Simulation summary

According to WC, CuAuTe in Cmcm has a N(E) within ~0.2 eV of EF of 0.225 states/eV per atom.